{"formula": "AlN(10-10), with one NH2 on each top Al and one H on each top N", "case": "surface N atom (bonded to 3 Al, and to Al of the adsorbate; 1.7 Å below the adsorbate-free surface's top heavy atom) beside the adsorbed product of the step N-H* + AlMe2Cl → N-AlMeCl* + CH4, coverage 1.08 per nm²", "xc": "r2SCAN+rVV10", "remark": "the product may have lower forms", "shortest N-Al bond distance [Å]": 1.89, "longest N-Al bond distance [Å]": 1.91, "N(surface)-Al(adsorbate) bond distance [Å]": 1.91}